Simulation summary

r2SCAN with HSE06 band edges predicts that V$_{O}$ in orthorhombic BiB$_3$O$_6$ (crystallographic site 4a located at 0.21, 0.31, 0.54) has a no. of unpaired electrons for defect charge +2 of 0.00, a no. of unpaired electrons for defect charge 0 of 0.00, a no. of unpaired electrons for defect charge -1 of 1 and a no. of unpaired electrons for defect charge -2 of 0.00.
r2SCAN predicts that the (1 1 0) surface of Ti$_4$TaC$_4$ (space group I4/m, #87) (terminated by a half-occupied layer of Ta over TiC) has an average surface stress (f$_{xx}$ + f$_{yy}$)/2 (positive in tension) of 1.1 N/m.
HSE06 gives the (11$\bar{2}$0) surface of Bi$_6$TeO$_{12}$ (space group R$\bar{3}$, #148) (terminated by Bi over O and O, from the bulk band edges) a CBM depth below vacuum of 2.0 eV.
r2SCAN with HSE06 band edges gives V$_{O}$ in Pb$_4$Zr$_3$TiO$_{12}$ (space group I4mm, #107) (8d site (0.24, 0, 0.82)) (remark: further charges may be stable; The perfect crystal gains by a distortion that a defect or a carrier set off in the larger supercell, so it is probably unstable at 0 K, and these numbers are for the undistorted form) a (2+/0) defect level above the top of the valence band of 2.67 eV and a (2+/0) defect level below the bottom of the conduction band of 0.61 eV.
r2SCAN with HSE06 band edges gives Mg$_{Y}$ in Y$_3$AlO$_6$ (space group Cmc2$_1$, #36) (Wyckoff position 8b at (0.19, 0.39, 0.04)) a (0/-) defect level above the top of the valence band of 1.44 eV and a (0/-) defect level below the bottom of the conduction band of 4.63 eV.
r2SCAN gives the (0 0 1) surface of Sc$_3$IrO (space group Cmcm, #63) (terminated by a half-occupied layer of O over Sc) an outward displacement of the outermost O atoms relative to the slab centre of -0.10 angstrom.
HSE06 predicts that the (1 1 0) surface of LaAuSe$_2$ (space group Pbcm, #57) (terminated by 2 Se over LaSe, from the bulk band edges) has a CBM depth below vacuum of 3.7 eV.
r2SCAN+rVV10 with HSE06 band edges gives Zr$_{i}$ in 1T-ZrS$_2$ (space group P$\bar{3}$m1, #164) (in the growth environment that most promotes this defect) (remark: further charges may be stable) a formation energy E$_f$ of the defect with charge +4 for a Fermi level at the top of the valence band of -5.54 eV, a formation energy E$_f$ of the defect with charge +3 for a Fermi level at the top of the valence band of -3.88 eV, a formation energy E$_f$ of the defect with charge +2 for a Fermi level at the top of the valence band of -2.25 eV and a formation energy E$_f$ of the defect with charge +1 for a Fermi level at the top of the valence band of -0.66 eV.
r2SCAN gives a dilute Ru solute in CoCu2Al7 (space group P4/mnc) (remark: it replaces Co; with a chemical potential of -1.28 eV for the replaced atom) a solution enthalpy referenced to the pure solute element of -2.16 eV.
HSE06 gives B on Ge's site next to In on Ge's site in diamond-cubic Ge (space group Fd-3m) an association energy for (B$_{Ge}$-In$_{Ge}$)′′ formed from B$_{Ge}$′ + In$_{Ge}$′ (isolated defects minus complex) of -0.15 eV.
r2SCAN gives the (10$\bar{1}$1) surface of TaRu$_3$ (space group R$\bar{3}$m, #166) (terminated by 2 Ru over 2 Ru and TaRu and, on the other side, terminated by 2 Ru over TaRu) a γ$_{avg}$ of 2.84 J m-2 and a half the trace of the mean surface stress tensor (tensile positive) of 3.2 N/m.
r2SCAN predicts that V$_{Si}^{×}$ in SrPd$_2$Si$_2$ (space group I4/mmm, #139) (Si-rich) has an E$_f$ (unrelaxed) of 1.92 eV and a net magnetic moment change Δμ of 0.0 μB.